DFT results

When C13H9ClN2O2 (space group P21) is calculated with r2SCAN+rVV10, the field gradient Vzz (Cl) is 34.3 ×10²¹ V/m², the field gradient's asymmetry (Cl) is 0.12, the quadrupole coupling size (Cl) is 67.7 MHz and the highest NQR line (Cl) is 34.0 MHz.
We ran DFT-r2SCAN on GaIn5Sr (space group P4/mmm) and found that its field gradient Vzz (Sr) is 1.55 ×10²¹ V/m², its field gradient's asymmetry (Sr) is 0.00, its quadrupole coupling size (Sr) is 11.4 MHz, its highest NQR line (Sr) is 1.90 MHz, its field gradient Vzz (Ga) is -0.59 ×10²¹ V/m² and its field gradient's asymmetry (Ga) is 0.00.
We ran DFT-r2SCAN on HfPa8S17 (space group C2/m) and found that its field gradient Vzz (Hf) is -12.1 ×10²¹ V/m², its field gradient's asymmetry (Hf) is 0.58, its quadrupole coupling size (Hf) is 984 MHz and its highest NQR line (Hf) is 203 MHz.
When AgRu2Y4 (space group R-3m) is calculated with DFT-r2SCAN, the field gradient Vzz (Ru) is 1.05 ×10²¹ V/m², the field gradient's asymmetry (Ru) is 0.00, the quadrupole coupling size (Ru) is 11.7 MHz, the highest NQR line (Ru) is 3.51 MHz, the field gradient Vzz (Ag) is 1.02 ×10²¹ V/m² and the field gradient's asymmetry (Ag) is 0.00.